Computed values

Q: What does r2SCAN+U give for NiSbO2 [R-3m, rhombohedral]?
A: The net magnetization is 0.00 μB/atom.

Q: What does r2SCAN + spin-orbit coupling give for FrClF4 [C2/c, monoclinic]?
A: The VB spin splitting is 0.00 meV, the spin-splitting parameter α of the valence band is 0.00 eV Å, the spin-splitting energy ΔE (CB) is 0.00 meV and the k-linear conduction-band spin-splitting coefficient is 0.00 eV Å.

Q: What does r2SCAN give for La3Rh4Sn4 [Immm, orthorhombic]?
A: The Fermi-level DOS including spin-orbit effects is 0.42 per eV per atom.

Q: What does r2SCAN+U shifted to the HSE06 gap give for Fr2Fe3F8 [C2/m, monoclinic]?
A: The threshold energy for direct absorption of 1 per micrometer is 4.23 eV, the computed excess of the optical onset over the energy gap is 1.33 eV, the threshold energy for direct absorption of 10 per micrometer is 7.39 eV, the direct absorption coefficient at 589 nm is 0.00 per μm and the theoretical maximum power conversion efficiency of a 0.5 μm thick solar cell from direct absorption is 0.0 %.